Calculated properties

crystal & case & theory & remark & result \\
\hline
amorphous In-Ga mixed oxide with a molar In-to-Ga ratio of 1:5 & O atom (bonded to 1 In and 2 Ga; 3.89 Å from the defect) at an O vacancy (charge 0; the missing O was bonded to 1 In and 2 Ga; nearest metals Ga at 1.5 Å, In at 1.8 Å, Ga at 2.3 Å, Ga at 3.2 Å and Ga at 3.4 Å) & HSE06 on r2SCAN geometries & such values missed their lab check; a learned potential made the glass; the sign means little, as η is near 1 & C_Q(¹⁷O) -5.21 MHz \\
amorphous Ga-Zn mixed oxide with a molar Ga-to-Zn ratio of 5:1 & O atom (neighbours Ga at 1.88 Å (which has 5 O), Ga at 1.90 Å (4 O), Ga at 1.98 Å (6 O), Zn at 2.48 Å (4 O); 2.59 Å from the defect) at interstitial H (charge -1; as H on metal; nearest metals Zn at 1.7 Å, Ga at 1.7 Å, Zn at 2.5 Å, Ga at 2.9 Å and Ga at 3.1 Å) & r2SCAN meta-GGA & such values missed their lab check; a learned potential made the glass; usually not the lowest form at this charge & C_Q(¹⁷O) 4.15 MHz; η_Q 0.64 \\
a-In–Ga–Zn–O with cation ratio In:Ga:Zn = 3:2:1 & O atom (bonded to 2 In and 2 Zn; to 3 In and 1 Zn without the defect; 3.81 Å from the defect) at an O vacancy holding one H (charge -1; as H on metal; the missing O was bonded to 1 In, 1 Ga and 2 Zn; nearest metals Ga at 1.8 Å, Zn at 2.1 Å, In at 2.4 Å, Zn at 2.7 Å and Ga at 3.2 Å) & LAK on r2SCAN geometries & such values missed their lab check; a learned potential made the glass; it may ionize in a larger cell; metals trap two of the electrons, and in HSE06 such forms are almost never as stable as charge +1 & C_Q(¹⁷O) 2.45 MHz \\
amorphous In-Zn mixed oxide with a molar In-to-Zn ratio of 2:1 & O atom (bonded to 2 In and 1 Zn; to 3 In and 1 Zn without the defect; 3.68 Å from the defect) at interstitial H (charge -1; as a hydroxyl; nearest metals Zn at 2.5 Å, In at 2.6 Å, In at 2.6 Å, Zn at 2.7 Å and In at 2.9 Å) & LAK on r2SCAN geometries & such values missed their lab check; a learned potential made the glass; it may ionize in a larger cell; metals trap two of the electrons, and in HSE06 such forms are almost never as stable as charge +1; includes a lasting rearrangement of the glass & C_Q(¹⁷O) 3.79 MHz \\
amorphous In-Ga mixed oxide with a molar In-to-Ga ratio of 2:1 & O atom (bonded to 3 In; 2.78 Å from the defect) at an O vacancy (charge 0; the missing O was bonded to 3 In; nearest metals In at 1.6 Å, In at 1.9 Å, In at 2.3 Å, In at 3.3 Å and In at 3.5 Å) & LAK on r2SCAN geometries & such values missed their lab check; a learned potential made the glass & C_Q(¹⁷O) 5.42 MHz \\
amorphous In-Ga-Zn oxide (In:Ga:Zn = 2:3:1) & O atom (bonded to 2 In and 1 Ga; 1.80 Å from the defect) at interstitial H (charge +1; as a hydroxyl; nearest metals Ga at 2.5 Å, In at 2.7 Å, In at 2.9 Å, Zn at 3.1 Å and Ga at 3.1 Å) & HSE06 on r2SCAN geometries & such values missed their lab check; a learned potential made the glass; the sign means little, as η is near 1 & C_Q(¹⁷O) 4.10 MHz \\